{"formula": "orthorhombic calcium palladium oxide (Ca2PdO4)", "sg": "Pbam", "case": "antisite Ca on the Pd sublattice", "xc": "r²SCAN with HSE06 band edges", "remark": "further charges may be stable", "unpaired-electron count n_unp at a net charge of -1": 1, "unpaired-electron count n_unp at a net charge of -2": 0.00}
{"formula": "β-gallium oxide", "case": "Mg-Be pair (Mg_Ga–Be_Ga)", "xc": "PBE0", "remark": "the host may rearrange around Be_Ga–Mg_Ga(+1)", "association energy (Be_Ga (q = +1) + Mg_Ga (q = 0) -> (Be_Ga–Mg_Ga) (q = +1), positive = bound) [eV]": 0.73}